a single adsorbed gallium atom on the uncovered (100) facet of c-TaN in its distorted geometry was studied in transition-state theory on r²SCAN+rVV10 with rev-vdW-DF2's prefactor (remark: this method missed its lab check on barriers; the slab's magnetism may be an artefact; a soft, vacancy-free slab, unlike the real crystal), where its rate per path of hopping in the easiest direction (25 °C) equals 29000 s⁻¹, its rate per path of hopping in the easiest direction (100 °C) equals 1e+06 s⁻¹, its rate per path of hopping in the easiest direction (250 °C) equals 6.2e+07 s⁻¹ and its rate per path of hopping in the easiest direction (400 °C) equals 5.9e+08 s⁻¹.
Within transition-state theory on RPBE with r²SCAN+rVV10's prefactor, an isolated Pt adatom on Au(111) under 1.5% biaxial compressive strain (remark: not checked against measurements) is found to have a rate per path of hopping in the easiest direction (25 °C) of 3.6e+10 s⁻¹ and a rate per path of hopping in the easiest direction (100 °C) of 8.1e+10 s⁻¹.
Within transition-state theory on rev-vdW-DF2 with r²SCAN+rVV10's prefactor, a single Ag adatom on monolayer 1T-HfS2 (remark: the same calculation in r2SCAN+rVV10 missed its lab check on barriers; only a scale, as the barrier is under 3 kT) is found to have a rate per path of hopping in the easiest direction (400 °C) of 9.8e+10 s⁻¹.
an isolated Mo adatom on Al(111) under 1.5% biaxial compressive strain was studied in transition-state theory on PBEsol with r²SCAN+rVV10's prefactor (remark: not checked against measurements; the search for paths was incomplete; a saddle lies slightly off the traced path; functionals disagree on its spin), where its rate per path of hopping in the easiest direction (25 °C) equals 1.1e+11 s⁻¹.
one antimony atom adsorbed on the bare (001) face of β-phase Mo$_2$N was studied in transition-state theory on RPBE with rev-vdW-DF2's prefactor (remark: the same calculation in r2SCAN+rVV10 missed its lab check on barriers), where its rate per path of hopping in the easiest direction (25 °C) equals 7.1e-16 s⁻¹, its rate per path of hopping in the easiest direction (100 °C) equals 2.7e-10 s⁻¹, its rate per path of hopping in the easiest direction (250 °C) equals 0.00062 s⁻¹ and its rate per path of hopping in the easiest direction (400 °C) equals 2.1 s⁻¹.
a single O adatom on bare CoSi2(111), ending in a Si-Co-Si trilayer was studied in transition-state theory on rev-vdW-DF2 with r²SCAN+rVV10's prefactor (remark: the same calculation in r2SCAN+rVV10 missed its lab check on barriers), where its rate per path of hopping in the easiest direction (25 °C) equals 9500 s⁻¹, its rate per path of hopping in the easiest direction (100 °C) equals 620000 s⁻¹, its rate per path of hopping in the easiest direction (250 °C) equals 7.4e+07 s⁻¹ and its rate per path of hopping in the easiest direction (400 °C) equals 1e+09 s⁻¹.
Within transition-state theory on PBEsol, an isolated Ta adatom on Rh(111) under 3% biaxial compressive strain (remark: not checked against measurements) is found to have a rate per path of hopping in the easiest direction (25 °C) of 4.3e+06 s⁻¹, a rate per path of hopping in the easiest direction (100 °C) of 6.1e+07 s⁻¹, a rate per path of hopping in the easiest direction (250 °C) of 1.3e+09 s⁻¹ and a rate per path of hopping in the easiest direction (400 °C) of 6.8e+09 s⁻¹.
Within transition-state theory on HSE06//r²SCAN+rVV10 with r²SCAN+rVV10's prefactor, an isolated In adatom on single-layer MoTe$_2$ (remark: the same calculation in r2SCAN+rVV10 missed its lab check on barriers) is found to have a rate per path of hopping in the easiest direction (25 °C) of 5.9e+09 s⁻¹, a rate per path of hopping in the easiest direction (100 °C) of 1.8e+10 s⁻¹ and a rate per path of hopping in the easiest direction (250 °C) of 6.5e+10 s⁻¹.
Within transition-state theory on r²SCAN+rVV10 with PBEsol's prefactor, a single Co adatom on Ta(110) with Mn in a quarter of its top layer (remark: not checked against measurements; the adatom is partly embedded, or the surface buckles under it; functionals disagree on its spin; the clean slab's structure differs between functionals; the added element's arrangement is assumed) is found to have a rate per path of hopping in the easiest direction (25 °C) of 0.034 s⁻¹, a rate per path of hopping in the easiest direction (100 °C) of 24 s⁻¹, a rate per path of hopping in the easiest direction (250 °C) of 44000 s⁻¹ and a rate per path of hopping in the easiest direction (400 °C) of 2.8e+06 s⁻¹.
a gold adatom on zinc (0001) was studied in transition-state theory on RPBE with r²SCAN+rVV10's prefactor (remark: the same calculation in r2SCAN+rVV10 missed its lab check on barriers), where its rate per path of hopping in the easiest direction (25 °C) equals 1.4e+10 s⁻¹ and its rate per path of hopping in the easiest direction (100 °C) equals 3.5e+10 s⁻¹.
Within transition-state theory on r²SCAN+rVV10, a single Cl adatom on bare rutile TiO2(110) (remark: this method missed its lab check on barriers; the search for paths was incomplete; may depend on the cell and k-mesh; depends on the slab's thickness) is found to have a rate per path of hopping in the easiest direction (25 °C) of 3.3e+09 s⁻¹, a rate per path of hopping in the easiest direction (100 °C) of 1.4e+10 s⁻¹, a rate per path of hopping in the easiest direction (250 °C) of 7e+10 s⁻¹ and a rate per path of hopping in the easiest direction (400 °C) of 1.7e+11 s⁻¹.
a single Co adatom on graphene under 1.5% of biaxial tension was studied in transition-state theory on rev-vdW-DF2 with r²SCAN+rVV10's prefactor (remark: the same calculation in r2SCAN+rVV10 missed its lab check on barriers; functionals disagree on its spin), where its rate per path of hopping in the easiest direction (25 °C) equals 120000 s⁻¹, its rate per path of hopping in the easiest direction (100 °C) equals 4.2e+06 s⁻¹, its rate per path of hopping in the easiest direction (250 °C) equals 2.4e+08 s⁻¹ and its rate per path of hopping in the easiest direction (400 °C) equals 2.2e+09 s⁻¹.
Within transition-state theory on RPBE, an antimony adatom on iron (100) (remark: the same calculation in r2SCAN+rVV10 missed its lab check on barriers) is found to have a rate per path of hopping in the easiest direction (25 °C) of 0.0030 s⁻¹, a rate per path of hopping in the easiest direction (100 °C) of 3.2 s⁻¹, a rate per path of hopping in the easiest direction (250 °C) of 9000 s⁻¹ and a rate per path of hopping in the easiest direction (400 °C) of 740000 s⁻¹.
Within transition-state theory on PBEsol with r²SCAN+rVV10's prefactor, a single Ag adatom on Cu(110) under 3% of biaxial tension (remark: not checked against measurements) is found to have a rate per path of hopping in the easiest direction (25 °C) of 4.1e+07 s⁻¹, a rate per path of hopping in the easiest direction (100 °C) of 3.4e+08 s⁻¹, a rate per path of hopping in the easiest direction (250 °C) of 3.8e+09 s⁻¹ and a rate per path of hopping in the easiest direction (400 °C) of 1.5e+10 s⁻¹.
Within transition-state theory on PBEsol, an isolated nickel adatom on the (0001) surface of titanium subjected to 1.5% tensile biaxial strain (remark: not checked against measurements; the adatom is metastable, as it's lower once it enters or rearranges the surface; the prefactor is assumed, and may be tenfold off) is found to have a rate per path of hopping in the easiest direction (25 °C) of 4.6e+09 s⁻¹, a rate per path of hopping in the easiest direction (100 °C) of 2.5e+10 s⁻¹, a rate per path of hopping in the easiest direction (250 °C) of 1.8e+11 s⁻¹ and a rate per path of hopping in the easiest direction (400 °C) of 5.8e+11 s⁻¹.
Within transition-state theory on r²SCAN+rVV10, a single Ag adatom on Ru(0001) under 3% of biaxial tension (remark: not checked against measurements) is found to have a rate per path of hopping in the easiest direction (25 °C) of 5.6e+10 s⁻¹.
a single sodium adatom on the hydrogen-terminated (111) surface of silicon (one hydrogen atom per top-layer atom) was studied in transition-state theory on HSE06//r²SCAN+rVV10 with r²SCAN+rVV10's prefactor (remark: the same calculation in r2SCAN+rVV10 missed its lab check on barriers; the program warned about an electronic state; only a scale, as the barrier is under 3 kT), where its rate per path of hopping in the easiest direction (400 °C) equals 1.5e+11 s⁻¹.
a hydrogen adatom on palladium (111) was studied in transition-state theory on PBEsol (remark: the same calculation in r2SCAN+rVV10 missed its lab check on barriers; only a scale, as the barrier is under 3 kT), where its rate per path of hopping in the easiest direction (400 °C) equals 8e+11 s⁻¹.
a single Sn adatom on the adsorbate-free W-terminated WC(0001) face was studied in transition-state theory on r²SCAN+rVV10 (remark: this method missed its lab check on barriers), where its rate per path of hopping in the easiest direction (25 °C) equals 1.1e+09 s⁻¹, its rate per path of hopping in the easiest direction (100 °C) equals 4.4e+09 s⁻¹, its rate per path of hopping in the easiest direction (250 °C) equals 2.2e+10 s⁻¹ and its rate per path of hopping in the easiest direction (400 °C) equals 5.3e+10 s⁻¹.
Within transition-state theory on RPBE with r²SCAN+rVV10's prefactor, a Na monomer on bare TiN(100) (remark: the same calculation in r2SCAN+rVV10 missed its lab check on barriers; the program warned about an electronic state; only a scale, as the barrier is under 3 kT) is found to have a rate per path of hopping in the easiest direction (25 °C) of 2.5e+11 s⁻¹, a rate per path of hopping in the easiest direction (100 °C) of 3.9e+11 s⁻¹, a rate per path of hopping in the easiest direction (250 °C) of 6.3e+11 s⁻¹ and a rate per path of hopping in the easiest direction (400 °C) of 8.3e+11 s⁻¹.
Within transition-state theory on r²SCAN+rVV10, a single Cu adatom on Pt(111) with a quarter monolayer of C (remark: not checked against measurements; a lower route may have been missed; the program warned about an electronic state; the added element's arrangement is assumed) is found to have a rate per path of hopping in the easiest direction (25 °C) of 15000 s⁻¹, a rate per path of hopping in the easiest direction (100 °C) of 710000 s⁻¹, a rate per path of hopping in the easiest direction (250 °C) of 6e+07 s⁻¹ and a rate per path of hopping in the easiest direction (400 °C) of 7e+08 s⁻¹.
an isolated Sn adatom on single-layer WSe$_2$ was studied in transition-state theory on HSE06//r²SCAN+rVV10 with r²SCAN+rVV10's prefactor (remark: the same calculation in r2SCAN+rVV10 missed its lab check on barriers), where its rate per path of hopping in the easiest direction (25 °C) equals 1.2e+06 s⁻¹, its rate per path of hopping in the easiest direction (100 °C) equals 1.5e+07 s⁻¹, its rate per path of hopping in the easiest direction (250 °C) equals 2.8e+08 s⁻¹ and its rate per path of hopping in the easiest direction (400 °C) equals 1.4e+09 s⁻¹.
Within transition-state theory on HSE06//r²SCAN+rVV10 with r²SCAN+rVV10's prefactor, a single Ag atom adsorbed on monolayer 1T-SnS$_2$ (remark: the same calculation in r2SCAN+rVV10 missed its lab check on barriers; the program warned about an electronic state; may depend on the cell and k-mesh) is found to have a rate per path of hopping in the easiest direction (25 °C) of 2.3e+08 s⁻¹, a rate per path of hopping in the easiest direction (100 °C) of 1.4e+09 s⁻¹, a rate per path of hopping in the easiest direction (250 °C) of 1.1e+10 s⁻¹ and a rate per path of hopping in the easiest direction (400 °C) of 3.6e+10 s⁻¹.
Within transition-state theory on HSE06//r²SCAN+rVV10 with r²SCAN+rVV10's prefactor, one adsorbed zinc atom on a dimerized Ge(100)-(2×1) surface whose dimer atoms each carry a single hydrogen atom (remark: the same calculation in r2SCAN+rVV10 missed its lab check on barriers; only a scale, as the barrier is under 3 kT) is found to have a rate per path of hopping in the easiest direction (25 °C) of 8.9e+11 s⁻¹, a rate per path of hopping in the easiest direction (100 °C) of 1.1e+12 s⁻¹, a rate per path of hopping in the easiest direction (250 °C) of 1.4e+12 s⁻¹ and a rate per path of hopping in the easiest direction (400 °C) of 1.6e+12 s⁻¹.